Computed values

r2SCAN+rVV10 with HSE06 band edges run on I4/mmm MoSi2(110) on Pnma Sb2S3(100) (remark: this method failed a lab check: a barrier's change between two metals on one substrate) finished: n-type Schottky barrier height = 0.70 eV, p-type Schottky barrier height = 1.08 eV
a dielectric-dependent hybrid + SOC run on junction between PbHfₓTi₁₋ₓO₃ (x = 0.75) and LaScₓY₁₋ₓO₃ (x = 0.75), pseudomorphic on PbHf₀.₇₅Ti₀.₂₅O₃(001) (remark: this method failed a lab check: barrier for electrons) finished: conduction-band edge of the second layer above that of the first layer = 2.120 eV
r2SCAN with HSE06 band edges run on Ir₂Si/Si (110) stack, with interfacial Hf (remark: this method failed its lab check) finished: n-type Schottky barrier height = 0.77 eV, p-type Schottky barrier height = 0.35 eV
r2SCAN run on amorphous La₀.₉Al₀.₁O₁.₅ gate dielectric on 3C-SiC (remark: a learned potential made the glass; this method failed its lab check) finished: insulator mass density ρ = 5.835 g/cm^3, gate dielectric optical permittivity ε_opt = 4.055